{"compound": "cubic BaTiO3", "space_group": "Pm-3m", "method": "DFT-r2SCAN", "elastic constant C12 [GPa]": 113, "elastic constant C13 [GPa]": 113, "experiment": "C12 140 GPa (cubic)"}